Computed values

Crystal  Space group  Case  Theory  Remark  Result
the aqueous cleavage of the Sn-O bond of Sn(OH)3-OSi(OH)3 (a cluster model of a silicate of Sn) by HF with H3O⁺  -  3 further explicit waters, etchant at 1 mol/L, its parts already together, a path on which the metal first binds the new group  B3LYP-D4/C-PCM  this method missed its lab check; the metal has fewer neighbors than in many solids, so may react far more easily than its film; the metal may hold too few waters; ωB97M-V's barriers on metals are below measured ones; forms with a further bridge, which can be much lower, were left out  rise in G at 25 °C evaluated between the same two points as the ωB97M-V barrier 66.3 kJ/mol
β-Si₃N₄(0001) with 6.0 NH₂/nm² and 6.0 NH/nm²  -  band of the torsion of NH2 bonded to Si (mixed with the wag of NH2 bonded to Si; bend of NH bonded to two Si; one mode per cell) at the reacting site after the step N-HfCl(NH2)2* + NH3 → N-Hf(NH2)3* + HCl (earlier: HfCl4 binds at N-H and loses Cl as HCl, then NH3 replaces the grafted group's Cl with NH2, releasing HCl (twice)), cell covering 1.5 square nanometres  r²SCAN+rVV10  such values missed their lab check in r2SCAN+rVV10; the product may have lower forms; less sure, as it couples to atoms that were held  ω_harm 719 cm⁻¹
ordered Hf₀.₅Zr₀.₅O₂  P2₁, no. 4  Pd substitutional on Hf, ordered alloy, elemental reference states for all atomic chemical potentials  HSE06  a hybrid suits this metal reservoir poorly; not checked against measurements  formation energy (charge -2, Fermi level at VBM) 15.93 eV; formation energy (charge -3, Fermi level at VBM) 19.71 eV; formation energy (charge -4, Fermi level at VBM) 24.09 eV
reaction Ru(Me-amd)2(CO)2* + O* → Ru(CH3NC(CH3)NCH2)(Me-amd)(CO)2* + OH* on Ru(0001) precovered with 7.5 O per nm²  -  1.59 nm² cell, Me-amd: N,N'-dimethylacetamidinate  rev-vdW-DF2  this method missed its lab check on clean surfaces' barriers; the clean surface was searched harder than the layer; the clean surface's cell may differ in width  transition-state destabilization relative to the clean surface, both energies referenced to the gas (positive = less stable) 2.27 eV
indium monophosphide  -  Ga substitutional on P, charge 0, spin 1, about C3v symmetry, nucleus: In with 1 Ga at 2.54 Å and 3 P at 2.57 Å, 2.54 Å from the atom with the most spin  HSE06  the ground state is unsure; the isotropic part lacks core polarization  smallest-magnitude principal component of the indium-115 hyperfine interaction -123 MHz; indium-115 hyperfine tensor eigenvalue with the second-largest absolute value -123 MHz; A(¹¹⁵In) principal value (largest in magnitude) -129 MHz
rhombohedral LaAlO3  R-3c  Mg on Al's site next to interstitial H, charge -2, C1 symmetry, local vibrational mode: the 2nd highest of 3  RPBE at r²SCAN's lattice  may depend on the cell's size and k-points  harmonic vibrational wavenumber 1114 cm⁻¹
amorphous InGaO_x (In/Ga = 1/2)  -  O atom (bonded to 1 In and 3 Ga at 1.90 to 2.54 Å), pristine structure from quench run 6  r²SCAN with semicore states  such values missed their lab check; a learned potential made the glass  ¹⁷O C_Q 2.85 MHz
Br-covered 4H-SiC(11-20) (bare starting surface, 7.5 Br nm⁻²)  -  reaction HBr(g) → Br(surface) + 1/2 H2(g), simulation cell with a 1.07 nm² cross-section parallel to the surface  r²SCAN+rVV10  this method missed its lab check on metals  average reaction energy from zero to this coverage -1.38 eV